1. gaseous [BMe2(OiPr)]2: PBE0-D3(BJ) R(B-C), central atom-ligand 1.572 Å, R(B-O), central atom-ligand 1.357 Å, q(B) of the central atom, IAO 0.46 e, q_Bader(B), central atom 2.12 e, separation of the two central atoms 3.813 Å
2. reaction intermediate of Rh(CH2CHCH2)(CO)2 + BH3 → RhH(CO)2 + BH2CH2CHCH2 (ligand exchange, gas phase), singlet spin state, old bonds retained alongside the new: ωB97X-D3(BJ) distance between the B and C atoms that become bonded in the reaction 1.62 Å, Mayer bond order of the new B–C bond made by the reaction 1.02
3. gaseous BMe2(NCO): PBE0-D3(BJ) R(B-C), central atom-ligand 1.563 Å, R(B-N), central atom-ligand 1.431 Å, q(B) of the central atom, IAO 0.45 e, q_Bader(B), central atom 2.10 e
4. gaseous [B(vinyl)3]2: PBE0-D3(BJ) R(B-C), central atom-ligand 1.556 Å, q(B) of the central atom, IAO 0.25 e, q_Bader(B), central atom 2.02 e, separation of the two central atoms 3.691 Å
5. gaseous BMe(OiPr)⁺, singlet, cation of: isopropoxo(methyl)boron: ωB97X-D3(BJ) r(B-C) (center to ligand) 1.511 Å, B–O separation 1.220 Å, carbon–boron–oxygen angle 179 deg